First-principles data

r²SCAN gives an O atom (bonded to 1 In and 2 Ga; 2.28 Å from the defect) at interstitial H (charge -1; as H on metal; nearest metals Ga at 1.7 Å, Ga at 1.8 Å, Ga at 2.5 Å, In at 2.8 Å and Ga at 3.2 Å) in a-InGaZnO4 cooled at a rate of 270 × 10¹² K/s (remark: not checked against measurements; a learned potential made the glass; usually not the lowest form at this charge; includes a lasting rearrangement of the glass; without the cell's charged background, about 0.2 eV higher per unit of positive charge; with the core hole its sign may differ) an O 1s XPS binding energy shift (initial-state approximation) referenced to the mean of all O sites in the defect-free film of -0.40 eV and an initial-state O 1s core-level shift (CLS) from the same atom's binding energy in the pristine structure of -0.69 eV. r²SCAN predicts that an O atom (bonded to 2 Ga; to 1 In and 2 Ga without the defect; 2.54 Å from the defect) at interstitial H (charge -1; as a hydroxyl; nearest metals Ga at 2.4 Å, Ga at 2.4 Å, In at 2.6 Å, In at 2.6 Å and Ga at 3.0 Å) in amorphous In-Ga-Zn oxide (In:Ga:Zn = 1:3:2) (remark: not checked against measurements; a learned potential made the glass; it may ionize in a larger cell; metals trap two of the electrons, and in HSE06 such forms are almost never as stable as charge +1; without the cell's charged background, about 0.2 eV higher per unit of positive charge; with the core hole its sign may differ) has an O 1s XPS binding energy shift (initial-state approximation) referenced to the mean of all O sites in the defect-free film of -0.74 eV and an initial-state O 1s core-level shift (CLS) from the same atom's binding energy in the pristine structure of -0.71 eV. r²SCAN predicts that an O atom (bonded to 3 In; 2.08 Å from the defect) at interstitial H (charge -1; as a hydroxyl; nearest metals Zn at 2.3 Å, In at 2.4 Å, In at 2.7 Å, In at 2.8 Å and In at 3.0 Å) in a-In–Ga–Zn–O with cation ratio In:Ga:Zn = 3:1:2 (remark: not checked against measurements; a learned potential made the glass; metals trap two of the electrons, and in HSE06 such forms are almost never as stable as charge +1; includes a lasting rearrangement of the glass; without the cell's charged background, about 0.2 eV higher per unit of positive charge; with the core hole its sign may differ) has an O 1s XPS binding energy shift (initial-state approximation) referenced to the mean of all O sites in the defect-free film of -0.10 eV and an initial-state O 1s core-level shift (CLS) from the same atom's binding energy in the pristine structure of 0.34 eV. r²SCAN gives an O atom (of a hydroxyl; neighbours Zn at 1.94 Å (which has 4 O), In at 2.06 Å (5 O); H at 0.979 Å; 0.98 Å from the defect) at interstitial H (charge +1; as a hydroxyl; nearest metals Zn at 2.5 Å, Zn at 2.5 Å, Zn at 2.5 Å, In at 2.6 Å and In at 2.7 Å) in a-In–Ga–Zn–O with cation ratio In:Ga:Zn = 2:1:2 (remark: not checked against measurements; a learned potential made the glass; the structure isn't a minimum in HSE06; without the cell's charged background, about 0.2 eV higher per unit of positive charge; with the core hole its sign may differ) an O 1s XPS binding energy shift (initial-state approximation) referenced to the mean of all O sites in the defect-free film of 0.11 eV and an initial-state O 1s core-level shift (CLS) from the same atom's binding energy in the pristine structure of 0.15 eV. r²SCAN predicts that an O atom (bonded to 1 In, 1 Ga and 1 Zn; 2.62 Å from the defect) at an O vacancy holding one H (charge -1; as H on metal; the missing O was bonded to 1 In, 2 Ga and 1 Zn; nearest metals Ga at 1.3 Å, In at 1.7 Å, Zn at 2.7 Å, Ga at 3.1 Å and Zn at 3.3 Å) in amorphous In-Ga-Zn oxide (In:Ga:Zn = 2:1:3) (remark: not checked against measurements; a learned potential made the glass; metals trap two of the electrons, and in HSE06 such forms are almost never as stable as charge +1; without the cell's charged background, about 0.2 eV higher per unit of positive charge; with the core hole its sign may differ) has an O 1s XPS binding energy shift (initial-state approximation) referenced to the mean of all O sites in the defect-free film of -0.36 eV and an initial-state O 1s core-level shift (CLS) from the same atom's binding energy in the pristine structure of -0.11 eV. r²SCAN gives an O atom (bonded to 2 In and 1 Ga; 2.88 Å from the defect) at interstitial H (charge +1; as a hydroxyl; nearest metals Ga at 2.4 Å, In at 2.5 Å, Ga at 2.7 Å, Ga at 2.8 Å and In at 3.2 Å) in amorphous In-Ga-Zn oxide (In:Ga:Zn = 2:2:1) (remark: not checked against measurements; a learned potential made the glass; without the cell's charged background, about 0.2 eV higher per unit of positive charge; with the core hole its sign may differ) an O 1s XPS binding energy shift (initial-state approximation) referenced to the mean of all O sites in the defect-free film of -0.26 eV and an initial-state O 1s core-level shift (CLS) from the same atom's binding energy in the pristine structure of -0.32 eV. r²SCAN predicts that an O atom (bonded to 3 In and 1 Zn; 3.50 Å from the defect) at interstitial H (charge -1; as H on metal; nearest metals Zn at 1.6 Å, Ga at 1.8 Å, In at 3.0 Å, In at 3.2 Å and Zn at 3.3 Å) in a-In–Ga–Zn–O with cation ratio In:Ga:Zn = 2:1:1 (remark: not checked against measurements; a learned potential made the glass; usually not the lowest form at this charge; without the cell's charged background, about 0.2 eV higher per unit of positive charge; with the core hole its sign may differ) has an O 1s XPS binding energy shift (initial-state approximation) referenced to the mean of all O sites in the defect-free film of -0.03 eV and an initial-state O 1s core-level shift (CLS) from the same atom's binding energy in the pristine structure of 0.13 eV. r²SCAN predicts that an O atom (bonded to 1 In and 3 Zn; 3.95 Å from the defect) at interstitial H (charge -1; as a hydroxyl; nearest metals Zn at 2.4 Å, Zn at 2.5 Å, Zn at 2.5 Å, Ga at 2.7 Å and In at 2.8 Å) in a-In–Ga–Zn–O with cation ratio In:Ga:Zn = 5:1:6 (remark: not checked against measurements; a learned potential made the glass; it may ionize in a larger cell; metals trap two of the electrons, and in HSE06 such forms are almost never as stable as charge +1; includes a lasting rearrangement of the glass; without the cell's charged background, about 0.2 eV higher per unit of positive charge; with the core hole its sign may differ) has an O 1s XPS binding energy shift (initial-state approximation) referenced to the mean of all O sites in the defect-free film of -0.27 eV and an initial-state O 1s core-level shift (CLS) from the same atom's binding energy in the pristine structure of -0.06 eV.